DFT-r2SCAN predicts that the (103) surface of NiPt5 (P4/mmm) (ending in NiPt5 over NiPt5) has a sphere-integrated magnetisation of the outermost platinum atoms of 0.24 μ_B and a sphere-integrated magnetisation of the outermost nickel atoms of 1.17 μ_B.

DFT-r2SCAN predicts that a neutral P vacancy (V$_{P}$) in MoNiP$_8$ (P$\bar{3}$1c, no. 163) (12i site at (0.05, 0.32, 0.65), P-rich conditions) has a defect formation energy (no ionic relaxation) of 2.11 eV and a variation of the total magnetic moment of 0.0 μ_B.

DFT-r2SCAN predicts that a (011) slab of LiSCN (Pnma, no. 62) (S-terminated, with Li beneath, from the bulk band edges) has an electron affinity (EA) of 2.11 eV.

r²SCAN with HSE06 band edges gives interstitial Be in RbBe2P3O10 (C2/c) an unpaired electron count at charge +2 of 0.00, an unpaired electron count at charge 0 of 0.00, an unpaired electron count at charge -2 of 0.00 and an unpaired electron count at charge -3 of 1.